{"compound": "cubic BAs", "space_group": "F-43m", "system": "Be on B's site next to a vacancy of B, in its lowest form at each charge", "method": "DD-r²SCAN", "remark": "the spin is unsure; the pair may not be bound; not checked against measurements", "(−/2−) double acceptor level above the valence band [eV]": 1.08, "pressure derivative of the (-1/-2) level position above the valence-band maximum [meV/GPa]": -2, "pressure coefficient of the (-1/-2) transition level relative to the conduction band, as depth below the CBM [meV/GPa]": -4}
{"compound": "gaseous Mg(NH2)(NHtBu)", "system": "name: amido(tert-butylamido)magnesium", "method": "binary-encounter-Bethe (BEB) theory on Hartree-Fock orbitals with an ωB97M-V threshold", "remark": "this method missed its lab check", "maximum total electron ionization cross section σ_max [Å²]": 18.5}
{"compound": "decomposition of Si2H6* into SiH3SiH2* and H* over Ni/Si-terminated NiSi(010) (lattice constants ordered b < a < c)", "method": "rev-vdW-DF2", "remark": "further bonds break past the saddle", "Si-H separation at the saddle point for the dissociating bond [Å]": 2.28, "transition-state imaginary-mode wavenumber with immobile slab atoms, sign dropped [cm⁻¹]": 528, "transition-state net Bader charge of the adsorbate [e]": 0.17, "E_ZPE(TS) − E_ZPE(IS) [eV]": -0.08}
{"compound": "single Ta atom adsorbed at an A-type, square-microfaceted step of Os(0001)", "method": "PBEsol", "adatom energy at the step bottom relative to the terrace [eV]": -1.609}
{"compound": "isolated Cl adatom on the fully condensed, siloxane-capped α-quartz SiO2(0001) surface", "method": "transition-state theory on PBEsol", "remark": "the same calculation in r2SCAN+rVV10 missed its lab check on barriers; the prefactor is assumed, and may be tenfold off", "site-to-site jump frequency per path along the second-easiest direction at 25 °C [s⁻¹]": 6e+10, "site-to-site jump frequency per path along the second-easiest direction at 100 °C [s⁻¹]": 1.9e+11}
{"compound": "rutile TiO2", "space_group": "P42/mnm", "system": "Ta on Ti's site, charge 0, spin 1/2, about C2v symmetry, nucleus: Ti with 6 O at 1.93 to 2.00 Å, 3.56 Å from the atom with the most spin, mean of 2 alike", "method": "HSE06", "remark": "hardly checked against measurements for such a metal; the defect's images may have set the spin's place; much of the isotropic part may be the PAW potential's error; the orbital term is left out, and may be large", "isotropic part of the ⁴⁷Ti hyperfine tensor [MHz]": -2.53}
{"compound": "Zn on Si's site near the interface of amorphous SiO2 on amorphous InGaZnO4 (model 2)", "system": "5.7 Å into the amorphous SiO2 from interface 2, at a site bonded to 4 O", "method": "TASK", "remark": "one site in one model; involves a charge at which the stack's own anions bond to each other; not converged with the cell's size; the same calculation in HSE06 missed its lab check", "effective correlation energy U_eff at charge state -1 [eV]": 0.68}
{"compound": "gas-phase dissociative ionization e⁻ + VH(vinyl)3 → VH(vinyl)2⁺ (rearranged) + C2H3 + 2 e⁻", "method": "B2GP-PLYP-D3(BJ)//ωB97X-D3(BJ)", "remark": "not checked against measurements", "thermochemical reaction threshold ΔE(0 K) [eV]": 8.08}
{"compound": "the reaction SiH2F* → SiHF* + H* on Si-terminated ZrSi2(021) (axes c < a < b)", "method": "harmonic transition-state theory on optB88-vdW//rev-vdW-DF2", "remark": "the same calculation in rev-vdW-DF2 missed its lab check on barriers", "log10 of the rate constant of the forward reaction in s⁻¹ at 200 °C": 7.0, "log10 of the rate constant of the forward reaction in s⁻¹ at 300 °C": 8.0, "log10 of the rate constant of the forward reaction in s⁻¹ at 400 °C": 8.7, "log10 of the reverse rate coefficient in s⁻¹ per surface site at 300 °C, for unit coverages of the reacting species": 5.9}
{"compound": "cubic diamond (carbon)", "system": "C interstitial, charge state +1, D2 point group, close to D2d", "method": "PBEsol at r²SCAN's lattice", "minimum C-C bond distance at the defect site [Å]": 1.288}
{"compound": "a bilayer of GaSe-type Ga2SSe (Se-Ga-Ga-S from the bottom) on GaSe in AbbA CaaC stacking", "system": "sites lettered from the bottom, anions in capitals, strained to a common lattice", "method": "LDA", "remark": "not checked against measurements", "energy of the valence band top measured from the vacuum level above [eV]": -5.875, "CB edge position vs. top vacuum level [eV]": -4.211}
{"compound": "ferroelectric LiNbO3", "space_group": "R3c", "system": "Pb on Nb's site", "method": "r2SCAN", "remark": "this charge state isn't settled", "Q_Bader(Pb), q = +3 [e]": 2.16}